Computed values

Task: estimate the ωB97M-V//PBE0-D3(BJ) result for gaseous TiEt (remark: a ground state's spin is unsure).
Answer: ground-state spin multiplicity 4